## InGaZnO4 in a low-density amorphous state at 4.75 g/cm³, H atom (neighbours In at 2.18 Å (which has 5 O); nearest O at 2.67 and 2.68 Å; H at 0.884 Å) at an O vacancy holding two H (charge +1; as H2; the missing O was bonded to 2 In, 1 Ga and 1 Zn; nearest metals Zn at 2.2 Å, Ga at 2.3 Å, In at 2.6 Å, In at 2.6 Å and Ga at 3.2 Å)
LAK on r²SCAN geometries results
remark: a learned potential made the glass; this form is never the stable one in HSE06
s contribution to the local spin moment in the PAW sphere: 0.066 electrons